Simulation summary

Q: What does HSE give for a thin film exposing the (10$\bar{1}$0) face of MgPd$_{3}$Cu$_{2}$ (~7 Å slab cut parallel to {211} of the cubic parent structure, with Ag occupying the outermost Cu sites)?
A: The electronic DOS in a window of about ±0.2 eV centered on the Fermi energy is 0.193 states/eV per atom.

Task: estimate the r2SCAN-L result for the (11-20) surface of AuSnBi in P3m1 (4.2 Å film).
Answer: electronic DOS in a window of about ±0.2 eV centered on the Fermi energy 0.664 states/eV per atom

Q: What does PBEsol+SOC give for LaFeSi$_{2}$ in Cmcm?
A: The electronic DOS in a window of about ±0.2 eV centered on the Fermi energy is 0.581 states/eV per atom.

Q: What does r²SCAN give for a (001) slab of Sr$_{2}$Rh$_{3}$Sb$_{4}$ in Fmmm (slab thickness = 19.9 Å)?
A: The electronic DOS in a window of about ±0.2 eV centered on the Fermi energy is 0.527 states/eV per atom.

Task: estimate the GGA-PBEsol result for a (110) slab of CaLaCuGa in F$\bar{4}$3m (slab thickness = 5.1 Å).
Answer: electronic DOS in a window of about ±0.2 eV centered on the Fermi energy 0.800 states/eV per atom

Task: estimate the HSE result for the (11-20) surface of SrYAu2Zn2 in P-3m1 (4.5 Å film) (remark: doubtful).
Answer: electronic DOS in a window of about ±0.2 eV centered on the Fermi energy 0.708 states/eV per atom

Q: What does r2SCAN+D3(BJ)-ATM give for a (010) slab of Ta$_{2}$NbAsP$_{2}$ in Amm2 (slab thickness = 5.0 Å)?
A: The electronic DOS in a window of about ±0.2 eV centered on the Fermi energy is 0.488 states/eV per atom.

Q: What does HSE give for a thin film exposing the (110) face of HfTiMoNi (approx. thickness 9 Å, Pt instead of the outermost Ni)?
A: The electronic DOS in a window of about ±0.2 eV centered on the Fermi energy is 0.538 states/eV per atom.

Q: What does GGA-PBEsol give for Ti$_{3}$ZnAl in Cmcm?
A: The electronic DOS in a window of about ±0.2 eV centered on the Fermi energy is 0.943 states/eV per atom, the arithmetic mean of the Voigt and Reuss shear moduli is 53.68 GPa, the Hill-averaged Young's modulus is 139.8 GPa, the VRH Poisson's ratio is 0.302, the longitudinal sound velocity v$_{l}$ (polycrystalline) is 6.140 km s⁻¹ and the transverse acoustic velocity v$_{T}$ in polycrystalline form is 3.269 km s⁻¹.

Task: estimate the HSE result for the (11-20) surface of Zr2O in P-3m1 (8.2 Å film).
Answer: electronic DOS in a window of about ±0.2 eV centered on the Fermi energy 0.420 states/eV per atom

Q: What does r²SCAN give for a (10$\bar{1}$0) slab of La$_{3}$Sb$_{2}$S in P$\bar{3}$m1 (slab thickness = 11.5 Å)?
A: The electronic DOS in a window of about ±0.2 eV centered on the Fermi energy is 0.476 states/eV per atom.

Q: What does SG4 give for the (0001) surface of Au2Sn3 in P63/mmc (13.1 Å film) (remark: doubtful)?
A: The electronic DOS in a window of about ±0.2 eV centered on the Fermi energy is 0.530 states/eV per atom.